Simulation summary

| Formula | Case | Theory | Remark | Quadrupole coupling constant C_Q of ¹¹⁵In [MHz] |
|---|---|---|---|---|
| underdense amorphous InGaZnO$_4$ of density 4.75 g/cm³ | In atom (bonded to 5 O; 2.83 Å from the defect) at interstitial H (charge +1; as a hydroxyl; nearest metals Ga at 2.5 Å, In at 2.8 Å, In at 2.9 Å, In at 3.0 Å and In at 3.0 Å) | HSE06 on r²SCAN geometries | such values missed their lab check, which had only other elements; a learned potential made the glass; includes a lasting rearrangement of the glass | 467 |